- non-crystalline SiO2 with 4.1 surface OH groups per square nanometer, reaction O-H* + Si(nPr)(OMe)3 → O-Si(nPr)(OMe)2* + MeOH (Si(nPr)(OMe)3 = trimethoxy(propyl)silane), 1.45 nm² slab cell, gas phase at 10 Pa: transition-state theory on r²SCAN+rVV10 (remark: this method missed its lab check on sticking probabilities; one patch of a glass that a learned potential made; the slab has a lower form) log10(net TOF / s⁻¹) at 150 °C, without competing reactions -4.2, log10(net TOF / s⁻¹) at 250 °C, without competing reactions -4.2, log10(net TOF / s⁻¹) at 350 °C, without competing reactions -4.2, log10(net TOF / s⁻¹) at 450 °C, without competing reactions -4.2